Computed values

(110)-oriented copper with 1.4 × 10¹⁴ bromine atoms/cm² added to its bare surface, recoil ejection of Br from the surface, 3.864 eV Br recoil perpendicular to and away from the surface, outermost site, 2 Br–Cu surface bonds, cell area 0.72 nm², 0 K, one run by r²SCAN molecular dynamics → magnetization integrated over the atomic spheres of the Br at 17.26 fs 0.00 μ_B, magnetization integrated over the atomic spheres of the Br at 37.84 fs 0.00 μ_B, magnetization integrated over the atomic spheres of the Br at 62.62 fs 0.00 μ_B, magnetization integrated over the atomic spheres of the Br at 87.49 fs 0.00 μ_B, magnetization integrated over the atomic spheres of the Br at 122.26 fs 0.36 μ_B